First-principles data

The (010) surface of Pt3S2Se2Te2 [Cm] (3.8 Å film) was studied in SG4 (remark: doubtful: it includes the strain energy of another functional's geometry), where its E_surf equals 0.5 J m⁻².

Within r2SCAN, the MgZn2Se2Te(100) surface [Imm2] (film thickness 4.1 Å) is found to have an E_surf of 0.3 J m⁻².